Calculated properties

| Formula | Space group | Theory | Result |
|---|---|---|---|
| cubic B6 Mg4 O13 | #217 | DFT (r2SCAN) | mean linear thermal expansion at 300 K in the full quasi-harmonic approximation by r2SCAN 3.1 10⁻⁶/K; share of the positive part of the expansion at 300 K that modes with a negative Grüneisen parameter cancel, by r2SCAN 12 % |
| tetragonal Al3 Re2 Si1 | #99 | DFT (r2SCAN) | mean linear thermal expansion at 300 K in the full quasi-harmonic approximation by r2SCAN 7.3 10⁻⁶/K; share of the positive part of the expansion at 300 K that modes with a negative Grüneisen parameter cancel, by r2SCAN 0.00 % |
| Hf2Ir5Be2Al | P4/mbm | DFT (r2SCAN) | mean linear thermal expansion at 300 K in the full quasi-harmonic approximation by r2SCAN 7.4 10⁻⁶/K; share of the positive part of the expansion at 300 K that modes with a negative Grüneisen parameter cancel, by r2SCAN 0.00 %; thermal stress on silicon for each kelvin (from the expansion by r2SCAN) 2.11 MPa/K |
| hexagonal La1 O6 Sb1 Si1 | #182 | DFT (r2SCAN) | mean linear thermal expansion at 300 K in the full quasi-harmonic approximation by r2SCAN 4.1 10⁻⁶/K; share of the positive part of the expansion at 300 K that modes with a negative Grüneisen parameter cancel, by r2SCAN 3 %; ratio of the lattice thermal conductivity to the linear expansion at 300 K in r2SCAN 2.71 MW/m |
| cubic Ge1 Mg1 Ni2 | #225 | DFT (r2SCAN) | mean linear thermal expansion at 300 K in the full quasi-harmonic approximation by r2SCAN 24.3 10⁻⁶/K; share of the positive part of the expansion at 300 K that modes with a negative Grüneisen parameter cancel, by r2SCAN 0.00 % |
| cubic Al6 Ga6 Mg1 Tb4 | #229 | DFT (r2SCAN) | mean linear thermal expansion at 300 K in the full quasi-harmonic approximation by r2SCAN 15.9 10⁻⁶/K; share of the positive part of the expansion at 300 K that modes with a negative Grüneisen parameter cancel, by r2SCAN 0.00 %; thermal pressure coefficient with every mode excited by r2SCAN 3.47 MPa/K |
| orthorhombic Ni1 Zn2 | #63 | DFT (r2SCAN) | mean linear thermal expansion at 300 K in the full quasi-harmonic approximation by r2SCAN 17.3 10⁻⁶/K |
| MnCu | P4/nmm | DFT (r2SCAN) | mean linear thermal expansion at 300 K in the full quasi-harmonic approximation by r2SCAN 16.2 10⁻⁶/K; share of the positive part of the expansion at 300 K that modes with a negative Grüneisen parameter cancel, by r2SCAN 0.00 % |
| 2H-tungsten disulfide | - | r²SCAN+rVV10 | mean linear thermal expansion at 300 K in the full quasi-harmonic approximation by r2SCAN 7.2 10⁻⁶/K; share of the positive part of the expansion at 300 K that modes with a negative Grüneisen parameter cancel, by r2SCAN 0.00 %; lowest thermal expansion in any direction at 300 K by r2SCAN 5.6 10⁻⁶/K; highest thermal expansion in any direction at 300 K by r2SCAN 9.5 10⁻⁶/K |
| tetragonal Ir1 O6 Sb1 Ti1 | #102 | DFT (r2SCAN) | mean linear thermal expansion at 300 K in the full quasi-harmonic approximation by r2SCAN 3.4 10⁻⁶/K; share of the positive part of the expansion at 300 K that modes with a negative Grüneisen parameter cancel, by r2SCAN 11 %; ratio of the lattice thermal conductivity to the linear expansion at 300 K in r2SCAN 5.35 MW/m |
| hexagonal N2 Nb1 Y1 | #194 | DFT (r2SCAN) | mean linear thermal expansion at 300 K in the full quasi-harmonic approximation by r2SCAN 5.7 10⁻⁶/K; share of the positive part of the expansion at 300 K that modes with a negative Grüneisen parameter cancel, by r2SCAN 0.00 %; ratio of the lattice thermal conductivity to the linear expansion at 300 K in r2SCAN 14.52 MW/m |
| orthorhombic neodymium orthoborate | - | DFT (r2SCAN) | mean linear thermal expansion at 300 K in the full quasi-harmonic approximation by r2SCAN 12.6 10⁻⁶/K; share of the positive part of the expansion at 300 K that modes with a negative Grüneisen parameter cancel, by r2SCAN 0.00 %; lowest thermal expansion in any direction at 300 K by r2SCAN 7.4 10⁻⁶/K; highest thermal expansion in any direction at 300 K by r2SCAN 18.4 10⁻⁶/K; spread of the thermal expansion among the three axes at 300 K by r2SCAN 11.0 10⁻⁶/K; thermal expansion along the least expanding axis at 300 K by r2SCAN 7.4 10⁻⁶/K |